amorphous HfSiO$_4$ covered by Ba$_3$Be by r2SCAN (remark: a learned potential made the glass; this method failed a lab check: effective work function on HfO₂) => effective work function 3.60 eV
Sb3Ta on amorphous ZrO2 by r2SCAN (remark: a learned potential made the glass; this method failed a lab check: effective work function on HfO₂) => effective work function 4.53 eV
amorphous ZrO$_2$ covered by TaN by r2SCAN (remark: a learned potential made the glass; this method failed a lab check: effective work function on HfO₂) => effective work function 3.81 eV
amorphous HfO$_2$ covered by Pb by r2SCAN (remark: a learned potential made the glass; this method failed a lab check: effective work function on HfO₂) => effective work function 4.12 eV
amorphous HfO$_2$ covered by PtTi by r2SCAN (remark: a learned potential made the glass; this method failed a lab check: effective work function on HfO₂) => effective work function 3.77 eV
amorphous HfSiO$_4$ covered by MgSc by r2SCAN (remark: a learned potential made the glass; this method failed a lab check: effective work function on HfO₂) => effective work function 3.73 eV
amorphous HfSiO$_4$ covered by Al$_3$Pt by r2SCAN (remark: a learned potential made the glass; this method failed a lab check: effective work function on HfO₂) => effective work function 4.00 eV
amorphous HfSiO$_4$ covered by BaLa by r2SCAN (remark: a learned potential made the glass; this method failed a lab check: effective work function on HfO₂) => effective work function 3.56 eV
amorphous SiO$_2$ covered by Pb by r2SCAN (remark: a learned potential made the glass) => effective work function 3.82 eV, Φ$_m$ of the separated electrode 3.86 eV, unrelaxed work of adhesion 0.042 J/m^2
Ca3Co on amorphous SiO2 by r2SCAN (remark: a learned potential made the glass) => effective work function 3.01 eV, Φ$_m$ of the separated electrode 2.66 eV
amorphous Al$_2$O$_3$ covered by Sr by r2SCAN (remark: a learned potential made the glass; this method failed a lab check: effective work function on HfO₂) => effective work function 3.34 eV
CoTa on amorphous Al2O3 by r2SCAN (remark: a learned potential made the glass; this method failed a lab check: effective work function on HfO₂) => effective work function 3.85 eV
amorphous SiO$_2$ covered by Au$_3$Pt by r2SCAN (remark: a learned potential made the glass) => effective work function 4.94 eV, Φ$_m$ of the separated electrode 5.29 eV, unrelaxed work of adhesion 0.131 J/m^2
amorphous HfSiO$_4$ covered by PtTa by r2SCAN (remark: a learned potential made the glass; this method failed a lab check: effective work function on HfO₂) => effective work function 4.50 eV
amorphous HfO$_2$ covered by Ru$_3$Al by r2SCAN (remark: a learned potential made the glass; this method failed a lab check: effective work function on HfO₂) => effective work function 4.22 eV
amorphous SiO$_2$ covered by BaSb by r2SCAN (remark: a learned potential made the glass) => effective work function 2.88 eV, Φ$_m$ of the separated electrode 2.23 eV, unrelaxed work of adhesion 1.09 J/m^2
amorphous HfSiO$_4$ covered by CoHf by r2SCAN (remark: a learned potential made the glass; this method failed a lab check: effective work function on HfO₂) => effective work function 3.86 eV
amorphous SiO$_2$ covered by Ca$_3$Pt by r2SCAN (remark: a learned potential made the glass) => effective work function 2.90 eV, Φ$_m$ of the separated electrode 2.70 eV
amorphous HfO$_2$ covered by Pd by r2SCAN (remark: a learned potential made the glass; this method failed a lab check: effective work function on HfO₂) => effective work function 4.94 eV
amorphous HfSiO$_4$ covered by Au by r2SCAN (remark: a learned potential made the glass; this method failed a lab check: effective work function on HfO₂) => effective work function 5.00 eV
amorphous ZrO$_2$ covered by Ca$_3$Au by r2SCAN (remark: a learned potential made the glass; this method failed a lab check: effective work function on HfO₂) => effective work function 3.59 eV
amorphous HfO$_2$ covered by LuTi by r2SCAN (remark: a learned potential made the glass; this method failed a lab check: effective work function on HfO₂) => effective work function 3.30 eV
amorphous Al$_2$O$_3$ covered by GaPt by r2SCAN (remark: a learned potential made the glass; this method failed a lab check: effective work function on HfO₂) => effective work function 4.33 eV
amorphous HfO$_2$ covered by Mg$_3$Ir by r2SCAN (remark: a learned potential made the glass; this method failed a lab check: effective work function on HfO₂) => effective work function 3.31 eV